Calculated properties

Be₄FeSi (F-43m, No. 216)
functional: AM05
bulk modulus: 183 GPa

Ba₃In₂As₂P₂ (Cm, No. 8), ε_biax = -0.75% in the (001) plane
functional: PBEsol
energy relative to the unstrained cell: 0.909 meV/atom
mean in-plane stress, positive in tension: -0.598 GPa

IrAuS₄ (P2/m, No. 10)
functional: PBEsol
shear modulus (Hill average): 47.42 GPa
Young's modulus (Hill average): 114.1 GPa
Poisson's ratio (Hill average): 0.203
longitudinal speed of sound in a polycrystal: 4.026 km/s
transverse speed of sound in a polycrystal: 2.457 km/s

C₃₄H₅₄Te₂ (P-1, No. 2)
functional: HISS
mean electron mass: 3.87 m_e

MnRh₂Se₄ (C2/m, No. 12)
functional: PBEsol
net moment: 0.6 μB/atom

Mo₃IrPtAl₃ (P3, No. 143), P3 chemical order, 50% hetero-pairs
functional: r2SCAN
volume: 15 Å³/atom

FeRh₂In (P4/mmm, No. 123)
functional: r²SCAN+rVV10
calculated band gap: 0.0 eV

LiTiIrSi (F-43m, No. 216)
functional: HSE06
energy of formation: -1.0 eV/atom